First-principles data

According to r²SCAN, LiB [P63/mmc] (r2SCAN structure) (remark: the lattice has imaginary phonons at 295 K in one or more functionals) has a ρλ along the a axis at constant λ of 61.8 ×10⁻¹⁶ Ω m², a c-axis ρ₀λ figure of merit in the constant-mean-free-path approximation of 7.23 ×10⁻¹⁶ Ω m² and a resistivity-mean free path product ρλ in the constant-λ approximation (from the orientationally averaged conductivity) of 17.6 ×10⁻¹⁶ Ω m².
According to r²SCAN, V_O containing one H in a-In2O3 (-1 charge state, H–In bond lengths 1.85 Å and 2.02 Å, shortest H···O distance 2.54 Å) (remark: a learned potential made the glass; this method's wavenumbers just missed their lab check) has a harmonic ν_max of H of 1364 1/cm and a q_Bader(H) of -0.48 e.
At the r²SCAN level, a freestanding 4.91-nm-thick (111)-oriented thin film of cubic CoSi2 (cobalt disilicide) [Fm-3m] (48 atomic planes, both surfaces ending in Si 0.77 Å above the adjacent Co plane as cut, current in the [10-1] direction at 300 K, from atomic-sphere projections) shows a fraction of the ballistic conductance carried by layer 19 from the top (Si) of 0.6 %, a fraction of the ballistic conductance carried by layer 20 from the top (Co) of 4.6 %, a fraction of the ballistic conductance carried by layer 21 from the top (Si) of 0.6 %, a fraction of the ballistic conductance carried by layer 22 from the top (Si) of 0.6 %, a fraction of the ballistic conductance carried by layer 23 from the top (Co) of 4.7 % and a fraction of the ballistic conductance carried by layer 24 from the top (Si) of 0.6 %.
At the rev-vdW-DF2//r2SCAN+rVV10 level, the reaction Hf(NO3)4 → HfN4O12* (with its ring open) at a full inhibitor layer of aniline (bound by aniline → C6H6N* + ½ H2; 1.9 per nm²), less one molecule per cell, on pristine Ru(0001) (supercell area of 1.57 nm²) (remark: not checked against measurements; other bonds change too) shows an adsorbed-product state energy with respect to the isolated reactants of -6.77 eV.
At the r²SCAN level, substitutional Ta on the Ru site at the [001](110) unstable stacking fault in cubic RuAl (ruthenium aluminide) [Pm-3m] (remark: not checked against measurements; this method probably overstates the magnetism; the straight path's top, though a path that relaxes sideways is lower) shows a ΔE_seg (site adjacent to the fault plane, nearest position, negative = segregation favored) of 0.141 eV and a segregation energy at the lowest-energy site near the fault (negative = bound) of -0.104 eV.
At the harmonic transition-state theory on r2SCAN+rVV10//rev-vdW-DF2 level, the reaction Ir(EtCp)(chd)* + O* → Ir(cyclo[CH2CHCHCHCHCH])(EtCp)* + OH* on Ir(111) precovered with 7.4 O per nm² (1.61 nm² cell, chd: 1,3-cyclohexadiene) (remark: the same calculation in rev-vdW-DF2 missed its lab check on clean surfaces' barriers; includes a transfer of charge that depends on the cell, and is probably overstated; an adsorbed state may be short-lived; the barrier may be too high, as the path starts above the reactants' lowest state; may be too fast, as any rise to the separated fragments isn't counted) shows a lg(k_f/s⁻¹) at 200 °C, site-normalised, unit coverages of 2.2, a lg(k_f/s⁻¹) at 300 °C, site-normalised, unit coverages of 4.0 and a lg(k_f/s⁻¹) at 400 °C, site-normalised, unit coverages of 5.3.
According to PBEsol, a rutile (001) TiO2/SiO2 SL (3 and 3 cation planes in turn, stress-free, space group Amm2) (remark: not checked against measurements) has a calculated E_g of 1.7 eV.
According to RPBE, isolated Ir_ad on W(110) (biaxial tension, ε = 3%) (remark: the same calculation in r2SCAN+rVV10 missed its lab check on metal adatoms) has an adatom binding energy relative to the free atom (negative = bound) of -7.126 eV.
At the rev-vdW-DF2 level, an ordered monolayer of the carboxylic acid C12H24O2 (R-COOH → RCOO* + H*, R = undecyl, H* on a surface anion) on clean anatase TiO2(101) surface (remark: not checked against measurements; a small difference, which magnifies errors) shows an energy change per molecule added on taking the packing density from 2.58 to 3.45 per nm² (negative if energy is released) of -2.2 eV and an energy change per molecule added on taking the packing density from 3.45 to 5.17 per nm² (negative if energy is released) of -2.0 eV.
According to r²SCAN, the 180° domain wall on (31-40) in wurtzite SiC (an IDB* with a kink every 3½ cells, whose step moves those kinks, at +2% biaxial strain across the polar axis) (remark: not checked against measurements) has a domain wall energy of 462.9 mJ/m², a domain-wall sideways-motion barrier per unit area (entire wall advancing one step) of 258.4 mJ/m² and a polarization change across the domain wall of 366.5 μC/cm².
According to B3LYP-D4/C-PCM, the third intermediate in the aqueous cleavage of the Ge-O bond of Ge(OH)3-OGe(OH)3 (a cluster model of GeO2) by H2SO4 (3 further explicit waters, etchant at 1 mol/L, its parts already together, associative path; at this point: adduct) has a Ge(central)–O(leaving) bond length of 2.030 angstrom.
At the r²SCAN level, a Na_B center in cubic boron nitride shows a d_min(Na–N), q = -1 of 1.84 angstrom, a sodium displacement from the lattice site in the -1 charge state of 0.14 angstrom, a d_min(Na–N), q = -2 of 1.86 angstrom and a sodium displacement from the lattice site in the -2 charge state of 0.01 angstrom.
At the HSE06 on r2SCAN geometries level, an In atom (neighbours O at 2.01, 2.06, 2.09, 2.27 and 2.54 Å; nearest metal Ga at 3.30 Å; 3.92 Å from the defect) at an O vacancy holding one H (charge 0; as H on metal; the missing O was bonded to 1 In and 2 Ga; nearest metals In at 1.6 Å, Ga at 2.0 Å, Ga at 2.7 Å, Ga at 3.5 Å and In at 3.7 Å) in amorphous indium-gallium oxide (1:1 In:Ga) (remark: a learned potential made the glass; this form is never the stable one in HSE06) shows a s-channel spin population in the atom's projector augmented-wave sphere of 0.002 electrons, a p-orbital spin population in the atom's PAW sphere of 0.001 electrons and a d-projected spin population within the atomic PAW sphere of 0.001 electrons.
At the transition-state theory on r2SCAN+rVV10 level, tricarbonyl(trimethylenemethane)ruthenium adsorbed on a full inhibitor layer of benzenethiol (bound by PhSH → C6H5S* + ½ H2; 2.8 per nm²) on clean TiN(100) surface (supercell area 1.78 nm², p_gas = 10 Pa) (remark: not checked against measurements; its electronic state is in doubt; with estimated vibrations) shows a log10 of the fractional coverage of physisorbed or chemisorbed intact molecules in equilibrium with the gas at 250 °C, not counting reactions of -9.4.
According to r²SCAN, an O atom (bonded to 2 In and 2 Zn; 2.84 Å from the defect) at an O vacancy holding one H (charge +1; as H on metal; the missing O was bonded to 4 Zn; nearest metals Zn at 1.7 Å, Zn at 2.0 Å, Zn at 2.4 Å, Zn at 2.6 Å and Zn at 3.4 Å) in amorphous indium-zinc oxide (1:3 In:Zn) (remark: such values missed their lab check; a learned potential made the glass; includes a lasting rearrangement of the glass) has a ¹⁷O quadrupole coupling C_Q (eQV_zz/h) of -2.87 MHz and an asymmetry parameter of the nuclear quadrupole interaction of 0.25.
At the LAK on r2SCAN geometries level, an In atom (bonded to 6 O; 3.79 Å from the defect) at interstitial H (charge +1; as a hydroxyl; nearest metals In at 2.4 Å, In at 2.6 Å, Ga at 2.9 Å, In at 3.0 Å and Ga at 3.1 Å) in glassy InGaZnO4 (remark: such values missed their lab check, which had only other elements; a learned potential made the glass) shows a ¹¹⁵In quadrupolar coupling constant C_Q of -62 MHz.
According to HSE06 on r2SCAN geometries, a Zn atom (bonded to 5 O; 3.81 Å from the defect) at interstitial H (charge -1; as a hydroxyl; nearest metals Zn at 2.4 Å, Ga at 2.5 Å, Zn at 2.5 Å, Zn at 2.5 Å and Ga at 3.0 Å) in amorphous gallium-zinc oxide (1:2 Ga:Zn) (remark: such values missed their lab check; a learned potential made the glass; metals trap two of the electrons, and in HSE06 such forms are almost never as stable as charge +1) has a C_Q (e²qQ/h) of ⁶⁷Zn of 13.3 MHz.
At the RPBE//rev-vdW-DF2 level, HF adsorbed on the Rh(211) surface (remark: the same calculation in rev-vdW-DF2 missed its lab check) shows an energy of adsorption (negative = exothermic) of -0.09 eV.
According to r2SCAN+rVV10, a single Cu adatom on Cu(111) with Sb in a quarter of its top layer (remark: the added element's arrangement is assumed) has an energy change on swapping places with a surface atom of -0.551 eV.
At the r²SCAN level, 3C-SiC:Sb (F-43m, 0.926% of C sites, [Sb] = 4.5×10²⁰ cm⁻³) (regularly spaced neutral dopants, constrained to the pristine r2SCAN cell, no SO coupling) (remark: not checked against measurements) shows a calculated band gap of the pristine host of 1.720 eV.
At the PBEsol level, the band of the symmetric B-H stretch of BH2 bonded to Ge and Si (one mode per cell) at the reacting site after the step BH3(g) → BH2* + H* (at the two atoms of one dimer (bare Si and bare Ge)) on otherwise H-terminated Si(001)-2×1 (simulation cell of 2.4 nm²) (remark: the product may have lower forms) shows a harmonic frequency of 2425 1/cm.
According to PBEsol, V solute substituting for Mo at the edge dislocation with Burgers vector 1/2⟨111⟩ in cubic Mo (molybdenum) [Im-3m] (b = 1/2⟨111⟩, line direction ⟨112⟩, slip plane (110), defect spacing of 7.7 Å along the line) has a V nearest-neighbour distance in bulk of 2.69 angstrom and a Lowdin charge of V, bulk of 0.31 e.
According to r2SCAN+rVV10, tetragonal (P42/nmc) HfO2 co-doped with La on 3.12% and Al on 3.12% of the cation sites, with compensating vacancies on 1.56% of the O sites (zero stress, one Hf30LaAlO63 special quasirandom structure (SQS)) (remark: not checked against measurements; the tetragonal cell is distorted, and is tetragonal only on average) has a tr(ε_∞)/3 of 4.72.
At the r²SCAN level, an In atom (bonded to 5 O; 2.85 Å from the defect) at interstitial H (charge +1; as a hydroxyl; nearest metals Zn at 2.5 Å, In at 2.6 Å, In at 2.9 Å, In at 3.1 Å and Ga at 3.2 Å) in In-Ga-Zn oxide (amorphous, 4:2:3 metal atomic ratio) (remark: not checked against measurements; a learned potential made the glass; without the cell's charged background, about 0.2 eV higher per unit of positive charge; with the core hole its sign may differ) shows a ΔE_B(In 1s, initial state) with respect to the pristine-film In average of 0.35 eV and an In 1s BE shift (initial state only, same atom, defective minus pristine) of 0.10 eV.